[r2SCAN+rVV10] akimotoite (MgSiO3) (remark: doubtful: it includes the strain energy of another functional's geometry): energy relative to the Cmcm structure = -129.2 meV/atom
[DFT (LDA)] ZrSi (#216): energy relative to the Cmcm structure = 1531 meV/atom
[LDA+U] wolframite-type MgMoO4 (#13) (remark: doubtful: it includes the strain energy of another functional's geometry): energy relative to the Cmcm structure = -94.73 meV/atom